DFT results

Task: estimate the r2SCAN result for Y2Ag2GeSi (P-6m2).
Answer: 4p orbital population per Ge atom (occupied states) 3.5, band center ε_4p − EF of occupied Ge states -2.63 eV, 3p orbital population per Si atom (occupied states) 3.4 and band center ε_3p − EF of occupied Si states -2.62 eV

Task: estimate the r2SCAN result for CaSc2Pd4Zn (R-3m).
Answer: 3d orbital population per Sc atom (occupied states) 1.7, band center ε_3d − EF of occupied Sc states -2.53 eV, 4d orbital population per Pd atom (occupied states) 9.4, band center ε_4d − EF of occupied Pd states -3.41 eV, 3d orbital population per Zn atom (occupied states) 10 and band center ε_3d − EF of occupied Zn states -7.32 eV

Q: What does r2SCAN give for Y7Pd2Zn (P4/mbm)?
A: The 4d orbital population per Y atom (occupied states) is 2.1, the band center ε_4d − EF of occupied Y states is -1.31 eV, the 4d orbital population per Pd atom (occupied states) is 9.3, the band center ε_4d − EF of occupied Pd states is -3.60 eV, the 3d orbital population per Zn atom (occupied states) is 9.9 and the band center ε_3d − EF of occupied Zn states is -7.04 eV.

Q: What does r2SCAN give for Ba2ZrIrO6 (Fm-3m)?
A: The 5p orbital population per Ba atom (occupied states) is 5.9, the band center ε_5p − EF of occupied Ba states is -12.03 eV, the 4d orbital population per Zr atom (occupied states) is 1.9, the band center ε_4d − EF of occupied Zr states is -4.48 eV, the 5d orbital population per Ir atom (occupied states) is 6.7 and the band center ε_5d − EF of occupied Ir states is -3.59 eV.

Task: estimate the r2SCAN result for HoRh6Ge4 (P-6m2).
Answer: small-sphere absorption in water over the 400–700 nm range 14 μm²/μm³ and small-sphere absorption in water over the 700–1350 nm range 4.5 μm²/μm³

Task: estimate the r2SCAN shifted to the HSE06 gap result for Sr2TmTaO6 (P21/c) (remark: 4f levels left out).
Answer: direct absorption edge (α = 1 μm⁻¹) 5.68 eV, calculated E_onset − Eg 0.16 eV, direct absorption edge (α = 10 μm⁻¹) 5.89 eV, coefficient of direct absorption for 589 nm light 0.00 per μm and photovoltaic efficiency limit of a 0.5 μm film from direct optical transitions 0.0 %

Task: estimate the r2SCAN result for Ca4Rh7Bi6 (Im-3m).
Answer: NN Rh–Bi separation 2.77 Å and NN Ca–Rh separation 3.16 Å

Task: estimate the HSE06 result for Rb2NaAmI6 (R-3m).
Answer: calculated smallest direct gap 1.81 eV